Simulation summary

formula & symmetry & theory & DOS(E_F) [per eV per atom] \\
\hline
Bi2CrS4 & C2/m & DFT (r2SCAN) & 0.077 \\